{"compound": "Pca2₁ ZrO2 with 6.25% Ti on the cation sites", "system": "(001) growth plane, -2% biaxial strain, disorder represented by a single quasi-random Zr30Ti2O64 supercell", "method": "r²SCAN+rVV10", "CN_eff(Ti)": 6.3, "mean bond distance of Ti to its bonded neighbours [angstrom]": 2.019, "CN_eff(Zr)": 6.8, "mean bond distance of Zr to its bonded neighbours [angstrom]": 2.129, "CN_eff(O)": 3.4, "mean bond distance of O to its bonded neighbours [angstrom]": 2.118}
{"compound": "antipolar orthorhombic (Pbca) Hf0.5Zr0.5O2 with Ti on 6.25% of the cation sites", "system": "clamped to the polar phase's (111) plane at -3% biaxial strain, in its own lowest orientation, one quasi-random Hf15Zr15Ti2O64 cell", "method": "r²SCAN+rVV10", "CN_eff(Ti)": 6.4, "mean bond distance of Ti to its bonded neighbours [angstrom]": 2.019, "CN_eff(Hf)": 6.8, "mean bond distance of Hf to its bonded neighbours [angstrom]": 2.113, "CN_eff(Zr)": 6.8, "mean bond distance of Zr to its bonded neighbours [angstrom]": 2.123}